Computed values

[r2SCAN] B20 CoSi(001) / 4 atomic planes of hcp Ru(0001) / B20 CoSi(001) junction, layers given from bottom to top, coincidence supercell of 5:15:5 surface cells, strain ≤ 1.7%, close-packed directions rotated by 3° then 3° from one crystal to the next (remark: this method missed its lab check; an idealized interface): W_adh between Ru and the upper CoSi slab = 3.61 J m-2